First-principles data

| compound | symmetry | case | functional | remark | result |
|---|---|---|---|---|---|
| Si dangling bond back-bonded to one Ge, one O and one Si near the interface of HfO$_{2}$/SiO$_{2}$ on Si$_{0.75}$Ge$_{0.25}$(001) pseudomorphically strained to Si | - | 0.6 Å into the Si0.75Ge0.25 from interface 1, the upper (001) face of Si0.75Ge0.25 against SiO2, total charge 0, reaction: Si• + HF → Si-F + H | LC-ωPBE | one path at one site in one model; an end point may not be fully relaxed; not checked against measurements | reaction energy from separated reactants to separated products -0.20 eV |
| Ru | Fm-3m | in tension along [210], other stresses relaxed | r²SCAN | - | stiffness of the softest long-wavelength acoustic wave (at 5% tensile strain) 119.8 GPa |
| reaction Ir(CH2CHCHCH2)(Cp)* + O* → Ir(CH2CHCCH2)(Cp)* + OH* on Ir(111) precovered with 7.4 O per nm² | - | simulation cell of 1.61 nm² in the surface plane | harmonic transition-state theory on r2SCAN+rVV10//rev-vdW-DF2 | the same calculation in rev-vdW-DF2 missed its lab check on clean surfaces' barriers; the barrier may be too high, as the path starts above the reactants' lowest state; a lower path, on which other bonds change too, may exist; may be too fast, as any rise to the separated fragments isn't counted | log10 of the forward rate constant in s⁻¹ (200 °C, per site at unit coverages) -2.3; log10 of the forward rate constant in s⁻¹ (300 °C, per site at unit coverages) 0.5; log10 of the forward rate constant in s⁻¹ (400 °C, per site at unit coverages) 2.6 |
| gaseous Cr(CO)5(NCMe) | - | name: (acetonitrile)pentacarbonylchromium | ωB97X-D3(BJ) | - | shortest Cr-C distance (center to ligand) 1.860 Å; longest Cr-C distance (center to ligand) 1.907 Å; Cr-N distance 2.067 Å; smallest C-Cr-C angle 90 degrees; largest C-Cr-C angle 180 degrees; smallest C-Cr-N angle 90 degrees |
| reaction SiCl* + H* → HCl* + Si* on Ni-terminated δ-Ni2Si(100) (axes b < a < c) precovered with 15.3 Si per nm² | - | simulation cell of 1.05 nm² in the surface plane | optB88-vdW//rev-vdW-DF2 | the same calculation in rev-vdW-DF2 missed its lab check on clean surfaces' barriers; the surface itself rearranges; the barrier may be too high, as the path starts above the reactants' lowest state | activation barrier from the separately adsorbed reactants 1.83 eV |
| the transition state of the gas-phase protolysis WCl5I + HI → WCl4I2 + HCl | - | singlet path | ωB97X-D3(BJ) | - | magnitude of the imaginary frequency 701 cm-1; total Hirshfeld charge on the first reactant's atoms -0.16 e |
| silicon-doped tetragonal-phase Hf$_{0.25}$Zr$_{0.75}$O$_{2}$ (P42/nmc), doping level 3.12% of cation sites | - | 0 GPa, Zr$_{24}$Hf$_{7}$SiO$_{64}$ quasirandom supercell, single configuration | DFT-LDA | not checked against measurements | shortest edge of the pseudocubic cell 5.022 Å; middle edge of the pseudocubic cell 5.023 Å; longest edge of the pseudocubic cell 5.086 Å |
| Bi/F co-substituted TiO$_{2}$ (α-PbO$_{2}$ type, 16 f.u., 1 Bi replacing Ti and 1 F replacing O) | - | lowest in energy of the arrangements tried, cell shape and volume relaxed | DFT-LDA | the same calculation in r2SCAN+rVV10 missed its lab check; the rutile cell can't hold a distortion that may lower it; these methods wrongly put other TiO2 phases below rutile; the α-PbO2-type cell's phonons weren't tested | energy relative to the rutile phase -37.3 meV per formula unit |
| (0001) face of beta-Si$_{3}$N$_{4}$ bearing 6.0 OH and 6.0 NH species per square nanometre | - | C atom (in C11H24HfN3; bonded to 3 H and N; one of 6 alike) of reacted HfCp(NMe2)3 (turned into C11H24HfN3 (with H from the slab, on O)), surface coverage 0.67 nm⁻² | PBEsol ΔSCF on r2SCAN+rVV10 geometries | its lab check passed, but had no case like this; the surface is metastable, as it has a lower form; other products may be lower | core-level C 1s binding energy (from the vacuum level of the adsorbate-free surface, calibrated to one measured line) 290.68 eV |
| polar orthorhombic (Pca21) Hf0.25Zr0.75O2 with Si on 6.25% of the cation sites | - | stress-free, one quasi-random Zr23Hf7Si2O64 cell, uniform polarization reversal with oxygen crossing the cation planes, through Pbcm | r²SCAN | not checked against measurements; a more distorted form of the stress-free polar phase is lower | switching barrier 175.7 meV per formula unit; energy of the reversed state relative to the start, with the dopants left in place -1.2 meV per formula unit; spontaneous polarization (half the charge switched along c) 84.0 μC/cm² |
| cleavage of the silicon–chlorine bond by aqueous F⁻ on a halogen-etched silicon surface modeled as a Si(SiH$_{3}$)$_{3}$–Cl cluster | - | 4 extra explicit H2O, [etchant] = 1 M, associative pathway | LC-ωPBE-D3(BJ)/SMD//B3LYP-D4 | this method missed its lab check; the change with temperature is unreliable; rough, as its top isn't a saddle | log10 of the Eyring rate per bond in s⁻¹ (80 °C, 1 mol/L of etchant) 6.8 |
| AlV$_{2}$C | P6$_{3}$/mmc | vacancy-assisted K migration, replacing aluminum, with an aluminum-site vacancy as its partner | RPBE on r2SCAN geometries | the same calculation in r2SCAN missed its lab check | activation energy of diffusion at a fixed vacancy concentration 0.26 eV |
| a-SiO$_{2}$ (4.1 OH/nm²) | - | band of the bend of OH bonded to Si (mixed with the Si-O stretch of OH bonded to Si; O-C stretch of CH3 bonded to O; 2 modes per cell) at the reacting site after the step O-H* + Si(nPr)(OMe)3 → O-Si(nPr)(OMe)2* + MeOH, lateral cell size 1.5 nm² | r2SCAN+rVV10 | one small patch, and a learned potential made the glass; the product may have lower forms | share of the named motion in the band 42 % |
| cubic zinc-blende ZnO with 25% of the cations substituted by Li and 25% by Al | - | 0 GPa, Zn$_{24}$Li$_{12}$Al$_{12}$O$_{48}$ quasirandom supercell, single configuration | DFT-LDA | not checked against measurements | energy relative to the wurtzite phase 7.7 meV per formula unit |
| GaN | - | complex formed by Mn on the Ga site and a missing N atom (MnGa–VN), global-minimum configuration found for each charge state | r²SCAN | not checked against measurements | lowest principal value of the elastic dipole (positive if it expands the crystal) (charge -1, Fermi level at the valence band top) -9.6 eV; middle principal value of the elastic dipole (positive if it expands the crystal) (charge -1, Fermi level at the valence band top) -3.6 eV; highest principal value of the elastic dipole (positive if it expands the crystal) (charge -1, Fermi level at the valence band top) 2.8 eV |
| the gas-phase dissociation CoCp(CO)(NMe3) → CoCp(CO) + NMe3 | - | - | r2SCAN-D4//ωB97X-D3(BJ) | not checked against measurements; the double hybrid and the other functionals disagree; a ground state's spin is unsure | bond dissociation energy at 0 K 0.64 eV |